Benchmark for Y3Rh (Pnma)

### Band gap
| source | value | notes |
|---|---|---|
| r2SCAN+D4 | 0.00 eV | calculated |
| r2SCAN meta-GGA | 0.00 eV | calculated |
| mTASK | 0.00 eV | calculated |
| DFT (PBE) | 0.00 eV | calculated |
| DFT (PBEsol) | 0.00 eV | calculated |
| expt. | 0 eV | a metal, no gap |